Calculated properties

Calculations on the etch step F2(g) → F (on a further Ge and a further Ge) + F (on the site's neighbour Ge), with the surface's Ge-Ge parted (the first reaction of F2 near the Si-Ge back bond of (*Ge)(*GeF)(*Si)SiF) on F-terminated Si0.5Ge0.5(100)-(2×1) with one F per dimer atom (near the site: one Ge that starts bonded to Si at 2.39, Ge at 2.44, Ge at 2.44 and Ge at 2.45 Å, 1.22 nm² cell) with r2SCAN+rVV10 (remark: one random arrangement of the alloy) yield a TS bond distance of the F–F bond cleaved in the reaction of 1.45 Å.